Simulation summary

- reidite (zirconium orthosilicate) (I4_1/a): DFT (r2SCAN) theoretical energy band gap 4.8 eV [lab value: ZrSiO4 (phase not stated): band gap 6.5 eV (approximate)]
- K8As2Te (R-3m): hybrid DFT (HSE06) theoretical energy band gap 1.0 eV
- TiCu2Ag2S4 (I-42m), nonmagnetic calculation: r²SCAN+rVV10 theoretical energy band gap 1.7 eV
- Ti2Bi (I4/mmm): DFT (r2SCAN) theoretical energy band gap 0.0 eV
- beta-manganese monosulfide: r²SCAN+rVV10 theoretical energy band gap 2.0 eV
- Zn3TeS2 (Fdd2): hybrid DFT (HSE06) theoretical energy band gap 2.6 eV
- InCa3N3 (P6_3/m): hybrid DFT (HSE06) theoretical energy band gap 1.4 eV
- Bi2MnScO6 (P-1): hybrid DFT (HSE06) theoretical energy band gap 2.9 eV
- Zn2Si2BiAs3 (C2): hybrid DFT (HSE06) theoretical energy band gap 1.1 eV
- scandium(III) selenide (Sc2Se3) (Fddd): DFT (r2SCAN) theoretical energy band gap 1.0 eV [lab value: band gap 2.13 eV]
- tripotassium tetracyanocuprate (K3Cu(CN)4) (R3c): DD-RSH-CAM with spin-orbit coupling theoretical energy band gap 8.2 eV
- Sc11Ru4 (Fm-3m): DFT (r2SCAN) theoretical energy band gap 0.0 eV
- AgPd2Se3 (P-3m1): DFT (r2SCAN) theoretical energy band gap 0.0 eV
- Pd3SrO6 (Cmmm): hybrid DFT (HSE06) theoretical energy band gap 1.0 eV
- SnIn2ZnP4 (I-42m): G0W0 with spin-orbit coupling theoretical energy band gap 1.5 eV
- BiAlCdTe (R3m): hybrid DFT (HSE06) (remark: without spin-orbit coupling) theoretical energy band gap 0.6 eV